| formula | case | theory | remark | ¹⁷O quadrupolar coupling constant C_Q [MHz] | asymmetry parameter η of the electric field gradient tensor |
|---|---|---|---|---|---|
| amorphous InGaZnO4 | O atom (bonded to 1 In and 3 Zn; 3.43 Å from the defect) at an O vacancy (charge 0; the missing O was bonded to 3 In and 1 Zn; nearest metals Zn at 1.6 Å, In at 1.6 Å, In at 2.3 Å, In at 2.5 Å and Ga at 3.6 Å) | r2SCAN | such values missed their lab check; a learned potential made the glass | 3.33 | 0.84 |